According to r2SCAN, Zr$_{4}$CSb$_{2}$N (P-3m1) has an imaginary part of the dielectric constant due to interband transitions at 0.5 eV of 52, an imaginary part of the dielectric constant due to interband transitions at 0.75 eV of 35, an imaginary part of the dielectric constant due to interband transitions at 1 eV of 27, an imaginary part of the dielectric constant due to interband transitions at 1.25 eV of 29, an imaginary part of the dielectric constant due to interband transitions at 1.5 eV of 28 and an imaginary part of the dielectric constant due to interband transitions at 2 eV of 16.
At the r2SCAN level, Zr$_{2}$Ni$_{4}$GaAl (P-3m1) shows an imaginary part of the dielectric constant due to interband transitions at 0.5 eV of 23, an imaginary part of the dielectric constant due to interband transitions at 0.75 eV of 35, an imaginary part of the dielectric constant due to interband transitions at 1 eV of 22, an imaginary part of the dielectric constant due to interband transitions at 1.25 eV of 17, an imaginary part of the dielectric constant due to interband transitions at 1.5 eV of 16 and an imaginary part of the dielectric constant due to interband transitions at 2 eV of 14.
At the r2SCAN level, Ti$_{4}$Mn$_{3}$Co (P4/mmm) shows an imaginary part of the dielectric constant due to interband transitions at 0.5 eV of 55, an imaginary part of the dielectric constant due to interband transitions at 0.75 eV of 37, an imaginary part of the dielectric constant due to interband transitions at 1 eV of 34, an imaginary part of the dielectric constant due to interband transitions at 1.25 eV of 33, an imaginary part of the dielectric constant due to interband transitions at 1.5 eV of 27 and an imaginary part of the dielectric constant due to interband transitions at 2 eV of 23.
At the r2SCAN level, CuAu$_{5}$Zn$_{4}$ (P4/mmm) shows an imaginary part of the dielectric constant due to interband transitions at 3 eV of 8.3 and an imaginary part of the dielectric constant due to interband transitions at 5 eV of 4.0.
According to r2SCAN+rVV10, Sc5HfSb6 (C2/m) has an imaginary part of the dielectric constant due to interband transitions at 3 eV of 14 and an imaginary part of the dielectric constant due to interband transitions at 5 eV of 7.7.
At the r2SCAN level, Y$_{2}$ZrIr$_{3}$ (P6$_{3}$/mmc) shows an imaginary part of the dielectric constant due to interband transitions at 3 eV of 14 and an imaginary part of the dielectric constant due to interband transitions at 5 eV of 10.
At the r2SCAN level, TiFeCo$_{2}$ (P4/mmm) shows an imaginary part of the dielectric constant due to interband transitions at 3 eV of 27 and an imaginary part of the dielectric constant due to interband transitions at 5 eV of 6.6.
According to r2SCAN, ScPd4Pt (Cmmm) has an imaginary part of the dielectric constant due to interband transitions at 0.5 eV of 61, an imaginary part of the dielectric constant due to interband transitions at 0.75 eV of 51, an imaginary part of the dielectric constant due to interband transitions at 1 eV of 43, an imaginary part of the dielectric constant due to interband transitions at 1.25 eV of 37, an imaginary part of the dielectric constant due to interband transitions at 1.5 eV of 31 and an imaginary part of the dielectric constant due to interband transitions at 2 eV of 20.
According to r2SCAN+rVV10, BiIn$_{2}$SnSe$_{4}$ (P2/m) has an imaginary part of the dielectric constant due to interband transitions at 0.5 eV of 26, an imaginary part of the dielectric constant due to interband transitions at 0.75 eV of 18, an imaginary part of the dielectric constant due to interband transitions at 1 eV of 17, an imaginary part of the dielectric constant due to interband transitions at 1.25 eV of 22, an imaginary part of the dielectric constant due to interband transitions at 1.5 eV of 29 and an imaginary part of the dielectric constant due to interband transitions at 2 eV of 24.
According to r2SCAN, ZrTi2Ga4 (I4/mmm) has an imaginary part of the dielectric constant due to interband transitions at 3 eV of 14 and an imaginary part of the dielectric constant due to interband transitions at 5 eV of 14.
At the r2SCAN level, MgHf$_{3}$Zr$_{2}$N$_{6}$ (C2/m) shows an imaginary part of the dielectric constant due to interband transitions at 0.5 eV of 52, an imaginary part of the dielectric constant due to interband transitions at 0.75 eV of 34, an imaginary part of the dielectric constant due to interband transitions at 1 eV of 38, an imaginary part of the dielectric constant due to interband transitions at 1.25 eV of 33, an imaginary part of the dielectric constant due to interband transitions at 1.5 eV of 17 and an imaginary part of the dielectric constant due to interband transitions at 2 eV of 6.0.
At the r2SCAN+U level, RaCe$_{2}$Mn$_{2}$O$_{7}$ (I4/mmm) shows an imaginary part of the dielectric constant due to interband transitions at 3 eV of 0.95 and an imaginary part of the dielectric constant due to interband transitions at 5 eV of 3.0.
According to r2SCAN, Y$_{5}$Ge$_{3}$O (P6$_{3}$/mcm) has an imaginary part of the dielectric constant due to interband transitions at 0.5 eV of 31, an imaginary part of the dielectric constant due to interband transitions at 0.75 eV of 14, an imaginary part of the dielectric constant due to interband transitions at 1 eV of 16, an imaginary part of the dielectric constant due to interband transitions at 1.25 eV of 20, an imaginary part of the dielectric constant due to interband transitions at 1.5 eV of 16 and an imaginary part of the dielectric constant due to interband transitions at 2 eV of 12.
According to r2SCAN, La$_{2}$Cu$_{2}$SnSi (P-6m2) has an imaginary part of the dielectric constant due to interband transitions at 3 eV of 12 and an imaginary part of the dielectric constant due to interband transitions at 5 eV of 8.4.
According to r2SCAN, NbAuIn$_{2}$ (P4/mmm) has an imaginary part of the dielectric constant due to interband transitions at 3 eV of 15 and an imaginary part of the dielectric constant due to interband transitions at 5 eV of 12.
According to r2SCAN, Ti$_{4}$Ru$_{3}$Cu (Pmmm) has an imaginary part of the dielectric constant due to interband transitions at 3 eV of 28 and an imaginary part of the dielectric constant due to interband transitions at 5 eV of 14.
According to r2SCAN, LaGa$_{2}$Al (C2/m) has an imaginary part of the dielectric constant due to interband transitions at 0.5 eV of 50, an imaginary part of the dielectric constant due to interband transitions at 0.75 eV of 35, an imaginary part of the dielectric constant due to interband transitions at 1 eV of 34, an imaginary part of the dielectric constant due to interband transitions at 1.25 eV of 31, an imaginary part of the dielectric constant due to interband transitions at 1.5 eV of 28 and an imaginary part of the dielectric constant due to interband transitions at 2 eV of 26.
According to r2SCAN, Ti$_{2}$CoNi (P4/mmm) has an imaginary part of the dielectric constant due to interband transitions at 3 eV of 26 and an imaginary part of the dielectric constant due to interband transitions at 5 eV of 12.
According to r2SCAN, Ba2CaLa (P4mm) has an imaginary part of the dielectric constant due to interband transitions at 3 eV of 4.4 and an imaginary part of the dielectric constant due to interband transitions at 5 eV of 2.1.
At the r2SCAN level, LaCu$_{2}$GaSi (P4/nmm) shows an imaginary part of the dielectric constant due to interband transitions at 0.5 eV of 53, an imaginary part of the dielectric constant due to interband transitions at 0.75 eV of 30, an imaginary part of the dielectric constant due to interband transitions at 1 eV of 21, an imaginary part of the dielectric constant due to interband transitions at 1.25 eV of 16, an imaginary part of the dielectric constant due to interband transitions at 1.5 eV of 14 and an imaginary part of the dielectric constant due to interband transitions at 2 eV of 14.
At the r2SCAN level, Au$_{3}$GaBi$_{2}$ (Imm2) shows an imaginary part of the dielectric constant due to interband transitions at 0.5 eV of 77, an imaginary part of the dielectric constant due to interband transitions at 0.75 eV of 57, an imaginary part of the dielectric constant due to interband transitions at 1 eV of 52, an imaginary part of the dielectric constant due to interband transitions at 1.25 eV of 58, an imaginary part of the dielectric constant due to interband transitions at 1.5 eV of 47 and an imaginary part of the dielectric constant due to interband transitions at 2 eV of 26.
At the r2SCAN level, Y$_{6}$C$_{2}$O$_{2}$N (C2/m) shows an imaginary part of the dielectric constant due to interband transitions at 3 eV of 4.7 and an imaginary part of the dielectric constant due to interband transitions at 5 eV of 4.3.
According to r2SCAN, alpha-TiAu has an imaginary part of the dielectric constant due to interband transitions at 3 eV of 18 and an imaginary part of the dielectric constant due to interband transitions at 5 eV of 12.
At the r2SCAN level, ZnGa$_{6}$Sn$_{2}$ (C2/m) shows an imaginary part of the dielectric constant due to interband transitions at 3 eV of 13 and an imaginary part of the dielectric constant due to interband transitions at 5 eV of 2.9.